We ran r2SCAN on AuGaTe$_{2}$ [I-42d, no. 122] (remark: without LO-TO splitting) and found that its highest-frequency Γ mode without LO–TO splitting is 198 cm-1. When Zn5S4Te [P3m1] (-1% uniaxial strain along [1-100]) is calculated with r2SCAN (remark: without LO-TO splitting), the highest-frequency Γ mode without LO–TO splitting is 341 cm-1. When MgTlBiCl$_{6}$ [P312, no. 149] is calculated with rVV10+SOC (remark: doubtful: it relaxed to a cell whose proportions differ from the given one's by over 8%; without LO-TO splitting), the highest-frequency Γ mode without LO–TO splitting is 258 cm-1. We ran r2SCAN on GaAlBP$_{3}$ [C222$_{1}$, no. 20] (remark: without LO-TO splitting) and found that its highest-frequency Γ mode without LO–TO splitting is 654 cm-1.